Within rVV10, a sheet of In5Ga3Te4Se4 [Cm] (2 layers) (remark: doubtful) is found to have an E_vac − E_CBM of 4.6 eV.